transition-state theory on optB88-vdW//r2SCAN+rVV10 (no better than guessing on published processes) predicts that the initial uptake of tricarbonyl(trimethylenemethane)ruthenium after the inhibitor hexafluoroacetylacetone (enol) (100 Pa; a layer with a one-molecule gap in each cell wherever it stays) on uncovered TiN(100) compared with amorphous SiO2 having an OH density of 4.1 nm⁻² (precursor gas at 10 Pa) (remark: r2SCAN+rVV10 missed its lab check on sticking probabilities; first steps on ideal surfaces, not a film's selectivity; one patch of a glass that a learned potential made; the limits are for a further step that takes 1 s or no time; the reference surface relaxed to a lower form; the slab has a lower form; this approach missed its lab check on selectivity; uptake on TiN(100) is rough) has a lower bound on log10 of the TiN(100):SiO2 uptake-rate ratio at 150 °C of -17.3, a lower bound on log10 of the TiN(100):SiO2 uptake-rate ratio at 250 °C of -16.4, a lower bound on log10 of the TiN(100):SiO2 uptake-rate ratio at 350 °C of -15.7, an upper limit of the base-10 logarithm of the uptake rate on TiN(100) relative to SiO2 at 150 °C of -10.0, an upper limit of the base-10 logarithm of the uptake rate on TiN(100) relative to SiO2 at 250 °C of -6.1 and an upper limit of the base-10 logarithm of the uptake rate on TiN(100) relative to SiO2 at 350 °C of -3.2. r2SCAN+rVV10 predicts that the reaction [C5H9O2]* + Hf(NMe2)4 → NMe2* + [C5H9O2]Hf(NMe2)3* (Hf(NMe2)4 = tetrakis(dimethylamido)hafnium) at a full inhibitor layer of pivalic acid (bound by tBuCOOH → C5H9O2* + ½ H2; 3.8 per nm²) on clean (0001) surface of ruthenium (1.57 nm² of surface per supercell) (remark: not checked against measurements) has an apparent activation energy relative to the separated reactants of 1.54 eV and an activation energy Ea referenced to the adsorbed state of 2.22 eV. r2SCAN+rVV10 gives a single Ru adatom on the Ta_0.75Pd_0.25 top layer of Ta(110) (remark: not checked against measurements; the added element's arrangement is assumed) a minimum activation energy for surface diffusion by hopping of 1.111 eV and an activation energy for adatom exchange with a surface atom of 0.856 eV. r2SCAN with HSE06 band edges gives interstitial Zn in HfSiO4 (space group I41/amd) (remark: a lower state may be missing) a 0–0 transition energy for hole capture starting from charge state 0 of 4.74 eV, a Franck–Condon shift for hole capture at charge 0 of 2.06 eV, a mean phonon energy of the q → q + 1 hole-capture transition with q = 0 of 71 meV, a classical barrier ΔEb for non-radiative hole capture in the 0 charge state of 0.87 eV and a FWHM at 300 K of the luminescence from hole capture by a centre of charge 0 of 0.96 eV. r²SCAN gives an O atom (bonded to 3 In; 3.55 Å from the defect) at an O vacancy (charge 0; the missing O was bonded to 3 In and 1 Zn; nearest metals In at 1.7 Å, In at 1.9 Å, Zn at 2.2 Å, In at 2.7 Å and In at 3.5 Å) in amorphous indium gallium zinc oxide with an atomic ratio of In:Ga:Zn = 5:1:3 (remark: not checked against measurements; a learned potential made the glass; with the core hole its sign may differ) an O 1s binding energy shift in the initial-state approximation, relative to the O mean in the pristine film of -0.19 eV and an O 1s binding energy shift without final-state effects, relative to the same atom in the absence of the defect of 0.08 eV. r²SCAN gives H-free amorphous silicon oxycarbide (9% C) with one extra Al atom (defect charge +2, energetically preferred site of each cell, arithmetic mean over cells) (remark: this method missed its lab check; the glass is a bond-switching model) a distance from Al to its nearest neighbor of 1.75 Å. r2SCAN+rVV10 gives a wurtzite-phase Ga0.67Sc0.33N (0001) layer between two grounded N-terminated NbN (111) contacts (8 cation layers thick, ordered alloy with zigzag minority-cation chains, rocksalt NbN strained to match the film, abrupt interfaces, single domain, layers numbered from the interface the polarization points away from) (remark: not checked against measurements; the electrode is strained by up to 6.2%; an electrode reconstructed) a local cation–anion polar displacement normal to the interface at cation plane 1 of 0.50 Å, a local cation–anion polar displacement normal to the interface at cation plane 2 of 0.56 Å, a local cation–anion polar displacement normal to the interface at cation plane 3 of 0.58 Å, a local cation–anion polar displacement normal to the interface at cation plane 4 of 0.58 Å, a local cation–anion polar displacement normal to the interface at cation plane 5 of 0.58 Å and a local cation–anion polar displacement normal to the interface at cation plane 6 of 0.57 Å. HSE predicts that N(i) in m-HfO2 (charge 0, spin 1/2, about C1 symmetry, nucleus: Hf with 7 O at 2.09 to 2.29 Å and 1 N at 2.19 Å, 2.19 Å from the atom with the most spin) (remark: the isotropic part lacks core polarization) has a hafnium-177 hyperfine interaction tensor eigenvalue closest to zero of -9.41 MHz, a ¹⁷⁷Hf HFC principal value Aii (second largest in magnitude) of -11.3 MHz and a largest-magnitude principal value of the ¹⁷⁷Hf hyperfine tensor of -11.9 MHz. RPBE//r2SCAN+rVV10 predicts that the removal of one surface atom as H2O(g) on surface formed by adsorbing HCl on bare rutile TiO2(110) at an areal density of 7.8 nm⁻² (periodic surface cell, 1.15 nm² in area) (remark: not checked against measurements; a rebuilt layer, which a real surface needn't reach; an upper bound; sensitive to the slab's thickness) has a lowest removal energy found among the sites, with any ligands supplied by the surface of 0.33 eV. r²SCAN predicts that an In atom (bonded to 6 O; 3.19 Å from the defect) at interstitial H (charge -1; as H on metal; nearest metals Ga at 1.7 Å, Ga at 2.2 Å, In at 2.3 Å, In at 2.9 Å and Ga at 3.1 Å) in amorphous indium-gallium oxide (1:1 In:Ga) (remark: such values missed their lab check, which had only other elements; a learned potential made the glass; usually not the lowest form at this charge; includes a lasting rearrangement of the glass) has a quadrupole coupling constant C_Q of ¹¹⁵In of 348 MHz and a quadrupolar asymmetry of 0.34. r2SCAN+rVV10//rev-vdW-DF2 gives the reaction cyclo[C(CH2CH3)CH2CH2CHCH]* → EtCpH* + H* on Al/Ir-terminated IrAl(110) (EtCpH: 1-ethylcyclopentadiene) (remark: the same calculation in rev-vdW-DF2 missed its lab check; the barrier may be too low, as DFT didn't follow the whole path) a barrier height from the adsorbed reactant to the transition state of 0.46 eV. RPBE//r2SCAN+rVV10 gives an inhibitor layer of bis(dimethylamino)dimethylsilane (bound by SiMe2(NMe2)2 → SiC6H17N2* + ½ H2) on clean (111) surface of copper (1.48 nm² of surface per supercell) (remark: r2SCAN+rVV10 missed its lab check on layers' densities and losses; this layer may not form) an incremental reaction energy per molecule from 0 to 0.7 molecules per nm² of 2.12 eV and an incremental reaction energy per molecule from 0.7 to 1.3 molecules per nm² of 1.77 eV.